Calculated properties

Ga₂Ir₂MnTi₂Mg (P4̄m2) was studied in r²SCAN, where its slowest magnon speed equals 16 km s⁻¹.

Within r²SCAN, the Mössbauer hyperfine parameters of 197Au in AuAg₆Mg₅ (Immm) is found to have an Au Mössbauer ΔEQ of 0.28 mm/s, a principal EFG component Vzz at the Au site of 2.52 ×10²¹ V/m² and a η of the EFG at Au of 0.44.

Within r2SCAN+rVV10, Pnma Pt2Ge3(100) on P63mc AlN(10-10) (remark: this method failed a lab check: work of separation) is found to have a work of interfacial separation of 1.55 J m-2.

Within HSE06 with spin–orbit coupling, SrSnTa2O7 (I-4m2) is found to have a Seebeck coefficient S (undoped, DOS scattering, 600 K) of -791 μV K⁻¹.

Within r²SCAN, the Mössbauer hyperfine parameters of 193Ir in Ir₂NiBa₃O₉ (P6₃/mmc) is found to have an Ir Mössbauer ΔEQ of -0.84 mm/s, a principal EFG component Vzz at the Ir site of -5.42 ×10²¹ V/m² and a η of the EFG at Ir of 0.00.

IrRhSrGe₂ (P4/nmm) was studied in r²SCAN, where its principal EFG component Vzz at the Rh site equals 3.35 ×10²¹ V/m².

Within r2SCAN with HSE06 band edges, interstitial O in BiNbO4 (P-1) (in the growth that favours it most) (remark: further charges may be stable) is found to have a formation energy with the Fermi level at midgap of 1.04 eV.

V on Sm's site in RbSmO2 (R-3m) was studied in r2SCAN with HSE06 band edges (remark: further charges may be stable; 4f levels left out), where its ε(+/2+) − Ev equals 2.69 eV, its Ec − ε(+/2+) equals 2.24 eV, its ε(0/+) − Ev equals 3.16 eV, its Ec − ε(0/+) equals 1.77 eV, its ε(-/0) − Ev equals 3.74 eV and its Ec − ε(-/0) equals 1.19 eV.

Within r²SCAN, Sr₃WO₆ (tristrontium tungstate) (R3̄) is found to have a m*_pol (electron) of 3.7 m_e.

Within r2SCAN with HSE06 band edges, La on Ba's site in Ba4Hf3O10 (I4/mmm) (site 4e at 0 0 0.3, in the growth that favours it most) (remark: further charges may be stable) is found to have a formation energy with the Fermi level at midgap of -0.91 eV.

Within r²SCAN, Zr3Si2 on CdZnTe2(001) is found to have an interfacial energy of 0.22 J m-2.

Within r²SCAN, Sr2Ag7Ga (P-4m2) is found to have a Pugh's ratio B/G of 8.04, a vt of 0.99 km s⁻¹ and a Debye temperature of 118 K.

In₅Co₂Ti₄ (P2/m) was studied in r²SCAN, where its mean spins by Hirshfeld partitioning (Co) equals 0.95 μB.

Within r²SCAN, GaAg₂BS₄ (I4̄) is found to have a 1D u_rms(Ag) at 298 K of 0.153 Å, a 1D u_rms(Ga) at 298 K of 0.096 Å, a 1D u_rms(B) at 298 K of 0.093 Å and a 1D u_rms(S) at 298 K of 0.102 Å.

AgVLa₂N (P4/mmm) was studied in r2SCAN with spin–orbit coupling, where its anisotropy constant K equals 0.40 MJ/m³ and its E_MAE equals 0.28 meV per magnetic atom.

NpBa₂Se₂S₂ (I4/mmm) was studied in r2SCAN+rVV10, where its E above hull equals 22 meV atom⁻¹.

Within r2SCAN+rVV10 with HSE06 band edges, the cubic PbS (100)/cubic PbSe (100) heterojunction is found to have a conduction band step from the substrate to the film of 0.12 eV.

Within r²SCAN, Si on Al's site next to interstitial H in rhombohedral LaAlO3 (R-3c) (remark: Si_Al–H_i(+2) is lower with its parts further apart) is found to have an association energy (positive if bound) for (Si_Al-Hᵢ)•• from Si_Al• + Hᵢ• of -0.28 eV.

Fe₂BaTlCl₈ (C2/m) was studied in HSE, where its calculated E_gap equals 0.25 eV.

Within r2SCAN with HSE06 band edges, the point defect Ti_Pb in PX-phase lead titanate (in the growth that favours it most) (remark: further charges may be stable) is found to have an E_form at the VBM (q = +1) of -0.17 eV.

Within DD-RSH-CAM, the point defect Hᵢ in ordered In₀.₂₅Al₀.₇₅Sb (P4̄3m) is found to have an ε(-/+) − Ev of 0.65 eV and an Ec − ε(-/+) of 0.89 eV.

Al₄CdSb₄S (R3m) was studied in r2SCAN+rVV10, where its u_rms,∥c(S, 298 K) equals 0.102 Å and its S RMS displacement ⊥ c at 298 K equals 0.114 Å.

FrHgCmSe₃ (Cmcm) was studied in r2SCAN+rVV10, where its principal EFG component Vzz at the Hg site equals -19.6 ×10²¹ V/m², its η of the EFG at Hg equals 0.22, its magnitude of the Hg quadrupole coupling constant equals 183 MHz and its max. NQR freq. (Hg) equals 92.4 MHz.

amorphous Fe81B11Co8 was studied in r²SCAN (remark: a learned potential made the glass), where its Young modulus equals 142.446 GPa.

CrNaRb₂I₆ (C2/m) was studied in r2SCAN+U+rVV10, where its effective mass mn* for electrons 2° away from the a axis equals 1.6 m_e, its conduction-band effective mass along b equals 4.0 m_e and its electron effective mass at 2° from c* equals 24 m_e.

Within r2SCAN with HSE06 band edges, the point defect Mn_Al in Al₂Se₃ (aluminum selenide) (Cc) (site 4a at 0 0.07 0, in the growth that favours it most) is found to have an E_form at the VBM (q = +1) of 0.62 eV, an E_form at the VBM (q = 0) of 0.80 eV and an E_form at the VBM (q = -1) of 1.43 eV.

UZnSr₂S₅ (Cmc2₁) was studied in r2SCAN shifted to the HSE06 gap, where its direct contribution to the absorption coefficient at 589 nm equals 0.00 per μm and its theoretical maximum power conversion efficiency of a 0.5 μm thick solar cell from direct absorption equals 16.0 %.

Within r2SCAN with spin–orbit coupling, CrCa₂F₈ (P1̄) is found to have an orbital contribution to the Cr magnetic moment with spins oriented along [1 0.61 0.51] of -0.048 μ_B and an orbital contribution to the Cr magnetic moment with spins oriented along [−0.85 1 −0.30] of -0.037 μ_B.

Within r²SCAN, Cu₄PtPd₂ (Immm) is found to have a principal EFG component Vzz at the Pt site of -9.51 ×10²¹ V/m² and a η of the EFG at Pt of 0.02.

The point defect Sb_Ge in olivine-type calcium orthogermanate (in the growth that favours it most) was studied in r2SCAN with HSE06 band edges, where its E_form at the VBM (q = +1) equals -2.14 eV, its E_form at the VBM (q = 0) equals 1.36 eV and its E_form at the VBM (q = -1) equals 5.28 eV.

Within r²SCAN, the Mössbauer hyperfine parameters of 197Au in AuEuAs (P6₃/mmc) is found to have an Au Mössbauer ΔEQ of 4.15 mm/s, a principal EFG component Vzz at the Au site of 39.1 ×10²¹ V/m² and a η of the EFG at Au of 0.00.

The point defect Tiᵢ in Sn₂TiO₄ (P4₂/mbc) was studied in r2SCAN with HSE06 band edges, where its Ec − ε(3+/4+) equals 0.55 eV.